Calculated properties

Cr at the Ga position (Cr_Ga) in gallium arsenide (GaAs) (neutral, 3 unpaired electrons, 1e20 defects/cm³) was studied in HSE06 (partly with r²SCAN force constants) + T-matrix and Boltzmann transport (remark: the same calculation in r2SCAN missed its lab check; leaves out scattering by the defect's spin or reorientation; rough, as its electronic state depends on the k-points; rough, as an atom is too loosely held to be harmonic), where its average rate of phonon scattering by defects at 0.5 THz equals 120 ns⁻¹, its average rate of phonon scattering by defects at 1 THz equals 73 ns⁻¹, its average rate of phonon scattering by defects at 1.5 THz equals 42 ns⁻¹, its average rate of phonon scattering by defects at 2 THz equals 44 ns⁻¹, its average rate of phonon scattering by defects at 3 THz equals 44 ns⁻¹ and its average rate of phonon scattering by defects at 4 THz equals 7.6 ns⁻¹.
gaseous InMeBr2 (name: dibromo(methyl)indium) was studied in binary-encounter-Bethe (BEB) theory on G0W0 levels//ωB97X-D3(BJ) (remark: not checked against measurements), where its Maxwellian electron-impact ionization rate coefficient at Te = 2 eV equals 5.2e-16 m³/s, its Maxwellian electron-impact ionization rate coefficient at Te = 3 eV equals 4.2e-15 m³/s, its Maxwellian electron-impact ionization rate coefficient at Te = 5 eV equals 2.6e-14 m³/s and its Maxwellian electron-impact ionization rate coefficient at Te = 10 eV equals 1.2e-13 m³/s.
an interstitial H atom close to the interface of amorphous HfO2 with single-layer WSe2 (0.3 Å into the monolayer WSe2 from interface 1, bonded to 1 O at charge +1, bonded to 1 Hf at charge -1) was studied in TASK (remark: one site in one model; a metastable level in HSE06; the same calculation in HSE06 missed its lab check), where its 0/-1 transition energy above the valence-band top of single-layer WSe2 equals 0.03 eV.
Within HSE06 ΔSCF on r²SCAN+rVV10 geometries, a C atom (in a molecule with no bond to the surface; bonded to 3 H and O; one of 3 alike) of intact adsorbed Si(nPr)(OMe)3 on α-cristobalite SiO2(101) with 2.4 OSiMe3 and 2.4 OH per nm² (coverage 0.61 per nm²) (remark: its lab check passed, but had no case like this; one of several forms of this termination) is found to have a C 1s BE (vs. E_vac of the adsorbate-free surface, one-point calibration to experiment) of 291.25 eV.
the gas-phase dissociation WO2(NEt2)2⁺ → WO2(NEt2) + NEt2⁺ (rearranged) was studied in ωB97M-V//ωB97X-D3(BJ) (remark: not checked against measurements), where its dissociation energy D_0 equals 1.00 eV.
Within RPBE on rescaled r²SCAN geometries, Ar trapped at a vacancy in Pt in Fm-3m (Ar next to 12 Pt, including the vacancy's formation, Ar taken from Ar gas) (remark: not checked against measurements; run without spin, though r2SCAN would give the crystal moments) is found to have an E_sol (no ZPE) of 5.96 eV and an impurity solution energy after r2SCAN zero-point correction of 6.00 eV.
Within optB88-vdW//rev-vdW-DF2, SiHCl3* → SiHCl2* + Cl* on Br-precovered, Si-terminated tetragonal WSi2(112) (6.4 Br/nm²) (1.24 nm² cell) (remark: not checked against measurements; the surface itself rearranges; the layer rearranges into a higher form than its reference, and a lower one may exist; the layer has a lower arrangement that the search missed) is found to have a reaction energy relative to isolated adsorbed species, without coadsorbate interactions of 0.31 eV.
Within r²SCAN, interstitial Ti in a-SiCN:H with 39 at.% H (charge +1, Fermi level at mid-gap, mean over cells' lowest sites) (remark: not checked against measurements; the glass is a bond-switching model) is found to have a formation energy in the Ti-rich limit (bulk Ti reference) of 0.56 eV and a solution energy relative to an isolated Ti atom of -4.08 eV.